substitutional H on an O site (H_O) in amorphous InGaZnO₄ quenched at 270 K/ps; DFT-HSE06 (remark: a learned potential made the glass; not checked against measurements; the RPA puts such levels lower in energy; some of its traps are shallow in r2SCAN, and may ionise in a larger cell; leaves out sites that trap nothing; at some sites another trap is over 1 eV lower); standard deviation of the ε(+1/-1) transition level across defect sites 0.35 eV; std. dev. of ε(+1/-1) across sites, each charge state taken after any hop to lower energy 0.30 eV